DFT results

Compound; Symmetry; Case; Functional; Remark; Result; observed
hafnium zirconium vanadium nitride HfZr3V3N7; R3m; -; PET-OMAD-S (machine-learned potential); -; "stiffness matrix element C44 180.4 GPa; Poisson's ratio from the Hill-averaged bulk and shear moduli 0.278"; -
Zr-Ru-Zn compound Zr3RuZn2; P-3m1; (10-10) slab, 8.0-Å-thick slab; r2SCAN+SOC; doubtful: it includes the strain energy of another functional's geometry; surface energy per unit area 1.8 J/m²; -
Cd5ZnSeTe5; Cm; neutral Se interstitial, 36-atom cell, from the pure elements; MACE-MPA-0 (machine-learned potential); -; defect formation enthalpy ΔH_f 0.6 eV; -
Ge3Se5O; P1; -; DFT-r2SCAN; -; formation energy referenced to the P3121 phases of GeO2 and GeSe2 52.26 meV/atom; -
Ni3InSn2; P6/mmm; Pb substituting for In, 1 in 6; DFT-HSE06; -; substitution energy E_sub 0.7 eV; -
ordered Sb2Se0.5Te2.5; R3m; -; DFT (LDA); -; calculated gap between the highest occupied and lowest unoccupied levels 0.083 eV; -
InGa3AsSb3; Cm; (010) surface, 11.0 Å film; DFT-HSE06; -; calculated bandgap energy 0.0 eV; -
Mn-Pd compound MnPd5; C2/m; -; OFR2; not the ground state; "density of states N(E) averaged over approximately E_F ± 0.4 eV 1.167 states/eV per atom; near-E_F spin polarization 12.29 %; highest spin magnetic moment among all atomic sites 4.058 Bohr magnetons"; -
15R-ZnS; R3m; C_S center (site 4 of 5), 20% C-doped; LDA+U; doubtful: the moment doesn't fit the electron count, so bands are partly filled on this k-mesh; "cell spin magnetic moment 0.561 Bohr magnetons; highest spin magnetic moment among all atomic sites 0.173 Bohr magnetons"; -
BaSnO2; Pmmn; -; PBEsol+D3(BJ); doubtful: it includes the strain energy of another functional's geometry; ΔH_f -2.0 eV/atom; -
Bi2Sb4S3Te6; Cm; sheet, 2 layers; HSE06+D3; -; calculated lowest direct bandgap 0.861 eV; -
CaF2; P-62m; neutral F vacancy (4-fold site), 54-atom cell, Ca-rich; SevenNet-l3i5 (machine-learned potential); -; defect formation enthalpy ΔH_f 0.0 eV; -
Ag2HgGeS3Te(010) surface; Cm; 4.0-Å-thick slab; r2SCAN+D3(BJ); -; surface energy per unit area 0.5 J/m²; -
lanthanum gallium silicide LaGa2Si2; P-3m1; -; r2SCAN+SOC; -; ΔH_f -0.4 eV/atom; -
magnesium arsenide MgAs2; I4122; Sc_Mg center, on 1 of 8 sublattice sites; AM05; -; "calculated max. energy gap near E_F 0.628 eV; calculated gap between the highest occupied and lowest unoccupied levels 0.000 eV"; -
potassium palladium hydride KPdH; Cmcm; -; DFT-PBEsol; -; "modulus of rigidity (Hill average) 9.29 GPa; Hill-averaged Young's modulus 24.37 GPa; Poisson's ratio from the Hill-averaged bulk and shear moduli 0.311; polycrystalline longitudinal elastic wave velocity v_l 3.009 km s⁻¹; transverse acoustic velocity v_T in polycrystalline form 1.575 km s⁻¹"; -
TiP2O6F2; P-3m1; sheet, 1 layer; HSE06+D3; -; "mean nearest-neighbor separation 1.546 Å; thickness t measured between outermost atomic centres 6.132 Å; a 5.206 Å"; -
ordered In0.4Al0.6P; I-4m2; Sn_P center (next to 4 In), on 1 of 25 sublattice sites; DFT-PBEsol; doubtful: the moment doesn't fit the electron count, so bands are partly filled on this k-mesh; "calculated max. energy gap near E_F 0.896 eV; calculated gap between the highest occupied and lowest unoccupied levels 0.000 eV"; -
titanium niobium boride TiNb3B4; Pmm2; Ga_B center (site 4 of 4), on 1 of 16 sublattice sites; DFT-HSE06; -; density of states N(E) averaged over approximately E_F ± 0.4 eV 0.228 states/eV per atom; -
mercury selenide HgSe; Pmmn; (100) slab, 4.3-Å-thick slab; DFT-PBEsol; -; VBM depth below vacuum 5.5 eV; HgSe (F-43m): ionisation energy 5.8 eV (photoelectric threshold)
titanium tantalum niobium nitride Ti3Ta2Nb2N7; Cm; V_Ta^0 center (site 1 of 2), relative to the pure elements, supercell of 42 atoms; PET-OMAD-S (machine-learned potential); -; defect formation enthalpy ΔH_f 3.8 eV; -
rhodium nickel boride Rh3NiB2; C2/m; (100) slab, 10.9-Å-thick slab; r2SCAN+rVV10; -; surface energy per unit area 2.8 J/m²; -
lead titanium oxide Pb3TiO5; P21; -; SevenNet-0 (machine-learned potential); -; "modulus of rigidity (Hill average) 16.15 GPa; Hill-averaged Young's modulus 36.22 GPa; Poisson's ratio from the Hill-averaged bulk and shear moduli 0.121"; -
AgHg2AlS4; I-42m; (100) surface, 11.5 Å film; DFT-r2SCAN; -; electron affinity (EA) 5.0 eV; -